According to HSE06, the AuCo2Zr2 (101) surface (space group P4/mbm, No. 127) (slab thickness = 10.3 Å) has an average DOS within approximately ±0.2 eV of the Fermi level of 0.525 states/eV per atom.